Simulation summary

r2SCAN run on Al substituting for Si at the coincidence interface of tetragonal MoSi2(110) with N-terminated TiN(111), substituting for Si 2.1 Å from the interface plane, one solute atom per 0.71 nm², matched at 4:9 surface cells, rotated by 0.1°, TiN strained by 0.9% and 0.6% (remark: not checked against measurements; an idealized interface, with no sites tried inside the TiN) finished: solute segregation energy, referenced to a substitutional site in bulk MoSi₂ (negative values favour segregation) = -0.06 eV
PBEsol run on Mo-site Al substitution at the coincidence interface joining tetragonal MoSi₂(110) to O-terminated α-quartz-type SiO₂(0001), area per solute 1.59 nm², supercell with 9:7 surface cells, rotation angle 19°, in-plane strains in SiO₂ of 4.4% and 4% (remark: not checked against measurements; an idealized interface, with no sites tried inside the SiO2; the partner has distorted) finished: min E_seg vs. substitutional solute in bulk MoSi₂ (E_seg < 0: segregation favored) = -4.41 eV
r2SCAN run on S substituting for Si at the coincidence interface of tetragonal MoSi2(110) with Ti(0001), substituting for Si 0.5 Å from the interface plane, one solute atom per 0.71 nm², matched at 4:9 surface cells, rotated by 0.1°, Ti strained by 2.8% and 2.5% (remark: not checked against measurements; an idealized interface, with no sites tried inside the Ti; a lower structure may exist; a lower, rearranged form isn't counted) finished: solute segregation energy, referenced to a substitutional site in bulk MoSi₂ (negative values favour segregation) = -1.46 eV
r2SCAN run on As substituting for Si at the coincidence interface of tetragonal MoSi2(110) with N-terminated wurtzite AlN(000-1), substituting on the most open Si site, one solute atom per 0.71 nm², matched at 4:9 surface cells, rotated by 0.1°, AlN strained by -2.8% and -3.1% (remark: not checked against measurements; an idealized interface, with no sites tried inside the AlN) finished: solute segregation energy, referenced to a substitutional site in bulk MoSi₂ (negative values favour segregation) = -0.46 eV